First-principles data

DFT-r2SCAN predicts that the ZnNi2O4(101) surface (I41/a, No. 88) (terminated by a half layer of Ni over Zn) has an atom-projected moment m of the Ni atoms closest to the surface of 1.44 μB.
DFT-r2SCAN gives the AgCu3F9(001) surface (P21/m, No. 11) (terminated by 2 F over Ag) an atom-projected moment m of the Cu atoms closest to the surface of 0.80 μB.
DFT-r2SCAN gives the CePtAl2(001) surface (Cmcm, No. 63) (terminated by Al over CePt) an atom-projected moment m of the Ce atoms closest to the surface of 1.07 μB.
DFT-r2SCAN predicts that the (010) surface of Ba2F5 (Ibam) (ending in half a plane of F over F and Ba) has an atom-projected moment m of the F atoms closest to the surface of 0.48 μB.